Calculated properties

Ir(C2H4)* on N-precovered Ir(111), 5.8 N nm⁻², 1.03 nm² surface supercell by rev-vdW-DF2 (remark: this method missed its lab check on clean surfaces) → formation energy (against Ir(s), CH4(g) and H2(g)) 2.57 eV, change in adsorption energy from the clean surface (positive if weaker) 0.45 eV